DFT results

Q: What does r²SCAN+rVV10 give for the band of the Ru-O stretch of O bonded to four Ru (one mode per cell) at the reacting site after the step RuCp2 → Ru(C5H5)* + C5H5* on Ru(0001), with a quarter layer of O in hcp hollows (2×2) (1.0 nm² supercell) (remark: not checked against measurements; the product may have lower forms)?
A: The IR intensity per cell with the field normal to the surface is 0.0 km/mol.

Task: estimate the r2SCAN result for an O atom (bonded to 3 In; 2.58 Å from the defect) at interstitial H (charge -1; as H on metal; nearest metals Zn at 1.6 Å, Zn at 1.8 Å, Zn at 2.9 Å, In at 2.9 Å and In at 3.1 Å) in amorphous oxide of In and Zn in the atomic ratio 2:1 (remark: not checked against measurements; a learned potential made the glass; usually not the lowest form at this charge; without the cell's charged background, about 0.2 eV higher per unit of positive charge; with the core hole its sign may differ).
Answer: initial-state O 1s core-level shift (CLS) from the mean O binding energy in the defect-free film -0.39 eV and initial-state oxygen 1s core-electron binding energy minus that of the same atom without the defect -0.13 eV

Task: estimate the rev-vdW-DF2 with HSE06 band edges result for Pd on Ga's site in CuAu-ordered GaAlAs2 (P-4m2) (an ordered alloy, with the pure elements as reservoirs) (remark: not checked against measurements).
Answer: formation energy ΔE$_{f}$ with the Fermi level at the center of the bandgap 1.99 eV and lowest-formation-energy charge state at midgap -1 e

Task: estimate the r²SCAN on HSE06 geometries result for a pair made of Y replacing Hf and Si replacing Hf in orthorhombic hafnium(IV) oxide (Pca2$_{1}$, #29) (charge 0, spin 1/2, about C1 symmetry, nucleus: Y with 8 O at 2.21 to 2.81 Å, part of the defect, 4.44 Å from the atom with the most spin) (remark: a lower, rearranged state exists; the electron may be partly the host's own).
Answer: atomic spin population (Voronoi partitioning) 0.000 electrons

Task: estimate the HSE06 on r²SCAN geometries result for a metal with a share of the trapped electrons at an O vacancy holding one H (charge -1; with two electrons trapped on metals) in amorphous indium gallium zinc oxide with an atomic ratio of In:Ga:Zn = 3:1:2 (remark: such values missed their lab check, which had only other elements; a learned potential made the glass; most sites may ionize in a larger cell; some sites aren't minima in HSE06; some sites include a lasting rearrangement of the glass; most sites are probably less stable than at charge +1).
Answer: mean abs(C_Q) of ¹¹⁵In over 28 sites where the atom is In 278 MHz, magnitude of the ¹¹⁵In NQCC C_Q, lowest of 28 In-occupied sites 88 MHz, largest ¹¹⁵In NMR quadrupolar coupling magnitude C_Q among 28 sites where the atom in question is indium 442 MHz, site-to-site variation in the absolute ¹¹⁵In quadrupole coupling constant C_Q (1σ, 28 indium sites) 92 MHz, site-averaged magnitude of C_Q for ¹¹⁵In coordinated to 3 O (10 sites) 312 MHz and site-averaged magnitude of C_Q for ¹¹⁵In coordinated to 4 O (6 sites) 266 MHz

Q: What does r²SCAN on HSE06 geometries give for Pt replacing Mg in cubic magnesium monoxide (Fm$\bar{3}$m, #225) (charge +1, spin 1/2, about D4h symmetry, nucleus: Pt with 6 O at 2.06 to 2.26 Å, part of the defect and with the most spin) (remark: transition-metal guests' couplings missed their lab check; the orbital term is left out, and may be large; in a test radical the isotropic part was over 25% off the all-electron value)?
A: The axial component (A$_{∥}$ − A$_{iso}$)/2 of the ¹⁹⁵Pt hyperfine tensor is 220 MHz.

Task: estimate the RPBE result for in-plane migration of the F interstitial along the Σ3 (111)[1$\bar{1}$0] symmetric tilt boundary of CsCl-structure IrAl (remark: not checked against measurements; some host atoms leave their sites in the lowest form).
Answer: energy barrier to migration along [1$\bar{1}$0] 1.07 eV, energy barrier to migration along [11$\bar{2}$] 1.07 eV, migration barrier along the easiest direction, referenced to bulk 0.67 eV and migration barrier in the easiest direction minus the bulk's, plus the segregation energy -2.83 eV

Q: What does BEEF-vdW on rev-vdW-DF2 geometries give for an ordered monolayer of the silanetriol C12H25F3O3Si (O-H* + R-Si(OH)3 → O-Si(OH)2R* + H2O, R = 12,12,12-trifluorododecyl) on 4H-SiC(0001), with one OH on each top Si atom (4.07 molecules per nm², 1 per cell) (remark: this kind of calculation missed its lab check; on the hexagonally stacked one of this polytype's two terraces; such changes were mostly too negative; the silanes aren't cross-linked; the uncoated slab has two close forms, which differ in work function)?
A: The ΔΦ (vacuum level shift, no band bending) is 2.44 eV.

Q: What does r2SCAN give for a Li substitutional in cubic diamond (carbon) (spin-polarized, total moment 2 μB at charge state -1 and 1 μB at charge state -2) (remark: such values missed their lab check)?
A: The structural relaxation energy of the q = -1 state from the atomic positions of the q = -2 state is 0.14 eV, the dimensionless Huang–Rhys coupling constant S for the defect relaxing in charge state -1 from its charge -2 geometry is 2.2, the 1D effective phonon energy ħΩ, charge -1, -1/-2 CCD is 65 meV, the structural relaxation energy of the q = -2 state from the atomic positions of the q = -1 state is 0.17 eV, the dimensionless Huang–Rhys coupling constant S for the defect relaxing in charge state -2 from its charge -1 geometry is 2.2 and the 1D effective phonon energy ħΩ, charge -2, -1/-2 CCD is 80 meV.

Task: estimate the PBEsol on HSE06 geometries result for Hg replacing Si in zincblende Si$_{0.5}$Ge$_{0.5}$ (an ordered alloy, charge -1, spin 1/2, about Cs symmetry, nucleus: Si with 4 Ge at 2.39 to 2.41 Å, 6.15 Å from the atom with the most spin, mean of 2 alike) (remark: sensitive to the k-mesh).
Answer: atomic spin population (Voronoi partitioning) 0.027 electrons

Task: estimate the rev-vdW-DF2 result for CH$_{3}$ on Si-terminated tetragonal WSi$_{2}$(112) with 18.5 preadsorbed W atoms per nm² (1.24 nm² surface supercell) (remark: the layer is metastable).
Answer: q$_{Bader}$(ads) -0.50 e, adsorbate-induced work function change -0.15 eV and harmonic ν$_{max}$ of the adsorbate 2974 cm^-1

Q: What does HISS give for Mg replacing Zr in m-zirconium(IV) oxide (spin-polarized, total moment 0 μB at charge state 0 and 1 μB at charge state -1) (remark: a lower electronic state was found; one charge is never the lowest (negative U); one vibration describes it poorly; from an extrapolated curve; such barriers missed their lab check, and real ones can be far lower)?
A: The classical e⁻ capture barrier (CCD curve crossing, q$_{initial}$ = 0) is 0.06 eV and the Marcus barrier for conduction-band electron capture by the 0 charge state is 0.00 eV.

Task: estimate the DD-RSH-CAM result for Sr on Bi's site in BiSbTe3 (P2/m) (an ordered alloy) (remark: this method missed its lab check).
Answer: highest stable charge q 0.00 e and lowest stable charge state -1 e

Task: estimate the HSE06 result for Hf on Al's site next to Zr on Al's site in alpha-Al2O3 (R-3c) (charge +1, spin 1/2, about C3 symmetry, nucleus: Al with 6 O at 1.83 to 2.01 Å, 3.49 Å from the atom with the most spin, mean of 3 alike).
Answer: ²⁷Al nuclear quadrupole coupling constant (NQCC) -4.00 MHz, asymmetry parameter of the electric-field-gradient (EFG) tensor 0.69 and atomic spin population (Voronoi partitioning) 0.001 electrons

Task: estimate the r²SCAN with semicore states result for a Zn atom (bonded to 4 O at 1.95 to 1.98 Å) in amorphous oxide of In and Zn in the atomic ratio 1:3 (undefected host, quenched structure no. 5) (remark: such values missed their lab check; a learned potential made the glass).
Answer: ⁶⁷Zn quadrupole coupling C_Q (eQV_zz/h) -11.0 MHz

Task: estimate the r²SCAN+rVV10 on rev-vdW-DF2 geometries result for an ordered monolayer of the carboxylic acid C12H22O2 (R-COOH → RCOO* + ½ H2, R = undec-10-enyl) on bare Al(111) (4.84 molecules per nm², 1 per cell) (remark: not checked against measurements; a thicker slab binds a little more weakly).
Answer: energy of reaction per attached molecule starting from the unfunctionalised substrate and the gas (negative if downhill) -2.61 eV

Task: estimate the LAK on r²SCAN geometries result for an O atom (bonded to 1 In and 2 Ga; 3.24 Å from the defect) at an O vacancy holding one H (charge -1; as H on metal; the missing O was bonded to 2 In and 2 Ga; nearest metals In at 1.9 Å, Ga at 2.1 Å, In at 2.2 Å, Ga at 2.3 Å and Ga at 3.4 Å) in amorphous oxide of In and Ga in the atomic ratio 2:1 (remark: such values missed their lab check; a learned potential made the glass; it may ionize in a larger cell; metals trap two of the electrons, and in HSE06 such forms are almost never as stable as charge +1; includes a lasting rearrangement of the glass).
Answer: oxygen-17 quadrupolar coupling C_Q 4.37 MHz

Task: estimate the r²SCAN on r²SCAN+rVV10 geometries result for a surface O atom (bonded to 2 H and Zn; donating 2 H bonds to O; 0.5 Å above the adsorbate-free surface's top heavy atom) beside reacted SiHMe3 (split into C3H9Si (on O) and H (on Zn)) on hydroxylated wurtzite ZnO(0001) surface with 5.6 OH per nm² in bridge sites (0.92 nm⁻² coverage) (remark: the slab has an unscreened polarization field; other products may be lower).
Answer: Q$_{Bader}$ of O (ground state) -1.34 e and Bader charge on O in the core-hole state, including the charge of the hole -0.85 e

Task: estimate the HSE06 result for Mg on Si's site next to Mg on Si's site in α-quartz SiO2 (P3221) (charge -1, spin 1/2, about C1 symmetry).
Answer: total spin population on the Mg atoms 0.00 electrons, total spin population on the O atoms 1.00 electrons and total spin population on the Si atoms 0.01 electrons

Task: estimate the LAK ΔSCF on r²SCAN geometries result for a Ga atom (neighbours O at 1.89, 1.91, 1.91, 1.96 and 2.05 Å; nearest metal Ga at 2.86 Å; 2.16 Å from the defect) at an O vacancy (charge +2; the missing O was bonded to 4 Ga; nearest metals Ga at 2.1 Å, Ga at 2.2 Å, Ga at 2.3 Å, Ga at 2.5 Å and Ga at 3.4 Å) in amorphous Ga2O3 (remark: not checked against measurements; a learned potential made the glass; without the cell's charged background, about 0.2 eV higher per unit of positive charge).
Answer: Ga 2p core-level binding energy shift relative to the Ga average in the defect-free film 0.60 eV

Q: What does DD-PBE0 on r²SCAN geometries give for an Ir atom inserted into amorphous GeS$_{2}$ (net charge +1, mean of the cells) (remark: not checked against measurements; a learned potential made the glass; the guest binds to a flaw of the glass in some cells; a lower path may be missing)?
A: The barrier to diffuse 10 Å from its lowest-energy site is 3.07 eV.

Task: estimate the r²SCAN with a full core hole result for an O atom (neighbours Ga at 1.82 Å (which has 4 O), Ga at 1.90 Å (3 O), Zn at 1.96 Å (4 O); 3.5 Å from the defect) at an O vacancy (charge 0; the missing O was bonded to 3 Ga; nearest metals Ga at 1.5 Å, Ga at 1.9 Å, Ga at 2.1 Å, Zn at 3.2 Å and Zn at 3.6 Å) in amorphous oxide of Ga and Zn in the atomic ratio 1:1 (spectral broadening 1 eV, measured ZnO peak used as the energy calibration standard) (remark: not checked against measurements; a learned potential made the glass; includes a lasting rearrangement of the glass).
Answer: σ$_{peak}$ of the O K-edge absorption (single peak) 1.21 Mb

Q: What does HSE06 give for the Cl_O defect in a-Ga-Zn-O (Ga/Zn = 1/2) (remark: a learned potential made the glass; not checked against measurements; a lower hop is often missed; one hop doesn't show how mobile it is)?
A: The std. dev. over sites of the minimum single-hop Cl migration energy, charge state +1 is 0.50 eV.

Task: estimate the r²SCAN+rVV10//rev-vdW-DF2 result for the elementary step CH$_{2}$CCHCO* → CHCCHCO* + H* at the Al/Ru-terminated (110) surface of RuAl (remark: not checked against measurements; the slab's lower magnetic state isn't used).
Answer: ΔE of reaction with adsorbates at infinite separation -0.71 eV

Task: estimate the ωB97M-V//ωB97X-D3(BJ) result for gaseous FeMe(CO)2 (name: dicarbonyl(methyl)iron) (remark: not checked against measurements; a ground state's spin is unsure).
Answer: adiabatic IE 6.99 eV

Q: What does HISS give for a V_S–Cl complex near the a-SiO$_{2}$/1L-MoS$_{2}$ interface (d = 1.5 Å from interface 1 into ML MoS$_{2}$) (remark: one site in one model; shallow levels aren't counted)?
A: The stable charge q (E$_{F}$ at the ML MoS$_{2}$ VBM) is 1 e and the lowest-energy charge state when the Fermi level is at the conduction band edge of the MoS$_{2}$ monolayer is -1 e.

Q: What does RPBE-D3//r²SCAN+rVV10 give for HBr on rutile GeO$_{2}$(110) with a fluorinated surface of 5.6 terminal and 5.6 bridging F per nm² (molecularly adsorbed at 0.93 per nm²) (remark: not checked against measurements; depends on the slab's thickness)?
A: The electronic adsorption energy ΔE$_{ads}$, exothermic negative is -0.24 eV.

Q: What does TASK on r²SCAN+rVV10 geometries give for 2H-MoTe$_{2}$:I (P63/mmc, [I] = 2.6×10²⁰ cm⁻³, 1% of Te sites) (layered crystal in bulk form, neutral dopant superlattice, r2SCAN+rVV10 cell parameters of the undoped host, SOC excluded) (remark: the same calculation in HSE06 missed its lab check; the sampled k-points may miss some valleys)?
A: The absorption-edge upshift ΔE (undoped host + jellium, same electron concentration n) is 0.029 eV, the Drude effective mass of the pure host with as many conduction electrons on a homogeneous positive background is 0.688 mₑ and the unscreened ħω_p (undoped host, same electron count, jellium background) is 0.721 eV.

Q: What does LAK with a full core hole on r²SCAN geometries give for an O atom (neighbours In at 2.11 Å (which has 5 O), In at 2.16 Å (6 O), In at 2.31 Å (6 O), In at 2.36 Å (6 O)) in amorphous In-Zn oxide (In:Zn = 5:1) (defect-free, quenched sample 3, 1 eV broadening, energy scale calibrated to ZnO's measured peak) (remark: such values missed their lab check; a learned potential made the glass)?
A: The rising-edge energy at 0.25 Mb in the O K-edge absorption spectrum is 531.36 eV, the center of gravity of the O K-edge absorption from 528 to 548 eV is 538.04 eV, the O K-edge XAS peak position (1st of 3 peaks) is 533.8 eV, the absorption peak position E$_{peak}$ at the O K edge (peak 2 of 3) is 538.2 eV and the oxygen K-edge NEXAFS peak position (3rd peak out of 3) is 543.9 eV.

Q: What does HSE06 give for an N vacancy near the interface of pseudomorphic Al0.5Ga0.5N on GaN(0001) (4.1 Å into the Al0.5Ga0.5N from interface 2, the N face, (000-1), of GaN against Al0.5Ga0.5N, at a site bonded to 2 Al + 2 Ga) (remark: one site in one model)?
A: The total spin magnetisation in charge state +3 is 0.00 Bohr magnetons and the shortest distance between neighbouring atoms across the vacancy, Al-Ga, charge state +3 is 3.98 Å.

Q: What does PBEsol give for the band of the antisymmetric deformation of CH3 bonded to Al (2 modes per cell) at the reacting site after the step AlMe2* → AlMe* + Me* (earlier: AlMe3 monomer dissociates at its bond to Me) on adsorbate-free amorphous InGaZnO$_{4}$ (1.2 nm² supercell) (remark: not checked against measurements; one small patch, and a learned potential made the glass; the product may have lower forms)?
A: The IR intensity per cell with the field normal to the surface is 2.4 km/mol.

Q: What does ωB97M-V/C-PCM//B3LYP-D4 give for the reaction of the NH$_{2}$O⁻ ion with Si(GeH$_{3}$)$_{3}$-H (a cluster model of SiGe) in water that breaks the Si-H bond (microsolvated by 3 extra waters, 1 mol/L etchant, associative route) (remark: this method missed its lab check)?
A: The ΔG(separated reactants → reactant complex) at 25 °C is 41.6 kJ mol⁻¹, the free energy of the adduct intermediate relative to the isolated reactants at 25 °C is -4.9 kJ mol⁻¹, the Gibbs energy change from the separated reactants to transition state 2 (Si–H bond scission accompanied by hydrogen transfer) at 25 °C is 76.9 kJ mol⁻¹ and the G(product complex) − G(separated reactants) at 25 °C is -59.2 kJ mol⁻¹.